Simulation summary

Within PBEsol, the (10-10) facet of intermetallic La3CoGa3Sn2 (P-62m) (film thickness 12.8 Å) is found to have a work function Φ of 3.18 eV.
The (0001) facet of C40 NbSi2 (film thickness 6.6 Å) was studied in r2SCAN+rVV10, where its work function Φ equals 4.15 eV. Experiment gives NbSi2 (P6222) a work function of 4.2 eV.
The (0 1 0) facet of PtSTe (P21/m) (film thickness 13.6 Å) was studied in PBEsol, where its work function Φ equals 4.98 eV.
Within LDA, the (10-10) surface of SrMgAu2Ga2 (P-3m1) (15.4 Å film) is found to have a work function Φ of 4.52 eV.
The (0 1 0) facet of intermetallic Ni3AgSn2Bi (Cm) (film thickness 4.2 Å) was studied in r2SCAN+rVV10, where its work function Φ equals 4.50 eV.
Within PBEsol, the (0 1 0) facet of Sc5Se4S (Immm) (film thickness 5.3 Å) is found to have a work function Φ of 3.42 eV.
Within v2-sregTM, a sheet of niobium sulfide NbS2 (P-6m2) (3-layer stack) is found to have a work function Φ of 6.23 eV.
The (11-20) surface of NbAu2Ag (R3m) (8.7 Å film) was studied in N12, where its work function Φ equals 4.15 eV.